{"formula": "Cl on O's site in amorphous InGaZnO4 of low density (5.24 g/cm³)", "case": "at an O site originally bonded to Ga at 1.84 Å, Ga at 1.84 Å, Zn at 2.04 Å", "xc": "HISS", "remark": "a learned potential made the glass; not checked against measurements; one site in one model", "reaction energy of filling the O vacancy (negative if favourable) (from ½Cl2, charge 0 when empty and +1 when filled, Fermi level at the conduction band minimum) [eV]": -1.43, "reaction energy of filling the O vacancy (negative if favourable) (from ½Cl2, charge +2 when empty and +1 when filled, Fermi level at the conduction band minimum) [eV]": -2.91}